Simulation summary

SrMg4Ir2 (P42/mnm) | r²SCAN | EFG V_zz (Ir): 7.73 ×10²¹ V/m² | η_Q(Ir): 0.99 | abs(C_Q) for Ir: 153 MHz | highest ν_NQR(Ir): 87.8 MHz
La2PtZn4Ge3 (P-4m2) | r²SCAN | EFG V_zz (Pt): -19.8 ×10²¹ V/m² | η_Q(Pt): 0.00
trigonal AuAsTeO6 (P-31c, no. 163) | r²SCAN | EFG V_zz (Au): -7.41 ×10²¹ V/m² | η_Q(Au): 0.00 | abs(C_Q) for Au: 98.0 MHz | highest ν_NQR(Au): 49.0 MHz
hexagonal HgAgAc (P-6m2, no. 187) | r²SCAN | EFG V_zz (Hg): 38.6 ×10²¹ V/m² | η_Q(Hg): 0.00
NiPt4Cu4 (I4/mmm) | r²SCAN | EFG V_zz (Pt): 5.99 ×10²¹ V/m² | η_Q(Pt): 0.08
tetragonal Pt2YbSi2 (I4/mmm, no. 139) | r²SCAN | EFG V_zz (Pt): -5.00 ×10²¹ V/m² | η_Q(Pt): 0.00 | EFG V_zz (Si): 0.28 ×10²¹ V/m²
monoclinic In2PtBa6 (P2_1/c, no. 14) | r²SCAN | EFG V_zz (Pt): -5.52 ×10²¹ V/m² | η_Q(Pt): 0.89
tetragonal Ir2Mg2Ge (P4/mbm, no. 127) | r²SCAN | EFG V_zz (Ir): -13.5 ×10²¹ V/m² | η_Q(Ir): 0.04
tetragonal Ga2PtRhFe2Ti2 (P-4m2, no. 115) | r²SCAN | EFG V_zz (Pt): 3.49 ×10²¹ V/m² | η_Q(Pt): 0.57
orthorhombic PtTaTi2 (Ama2, no. 40) | r²SCAN | EFG V_zz (Pt): -3.69 ×10²¹ V/m² | η_Q(Pt): 0.80
cubic AlAu2Hf3 (Fd-3m, no. 227) | r²SCAN | EFG V_zz (Hf): -20.6 ×10²¹ V/m² | η_Q(Hf): 0.17 | abs(C_Q) for Hf: 1682 MHz | highest ν_NQR(Hf): 359 MHz | EFG V_zz (Au): 14.6 ×10²¹ V/m² | η_Q(Au): 0.00
orthorhombic Pt2ErSi (Pnma, no. 62) | r²SCAN | EFG V_zz (Pt): -16.7 ×10²¹ V/m² | η_Q(Pt): 0.40 | η_Q(Si): 0.24
tetragonal ZnIr2W (P4/mmm, no. 123) | r²SCAN | EFG V_zz (Ir): 15.1 ×10²¹ V/m² | η_Q(Ir): 0.00 | abs(C_Q) for Ir: 298 MHz | highest ν_NQR(Ir): 149 MHz
monoclinic Sn5Pt2Ca5 (C2/m, no. 12) | r²SCAN | EFG V_zz (Pt): 23.0 ×10²¹ V/m² | η_Q(Pt): 0.29
tetragonal Au4Lu (I4/m, no. 87) | r²SCAN | EFG V_zz (Au): -7.66 ×10²¹ V/m² | η_Q(Au): 0.69
hexagonal IrRuLuBa3O9 (P6_3mc, no. 186) | r²SCAN | EFG V_zz (Ir): 38.5 ×10²¹ V/m² | η_Q(Ir): 0.10 | abs(C_Q) for Ir: 760 MHz | highest ν_NQR(Ir): 381 MHz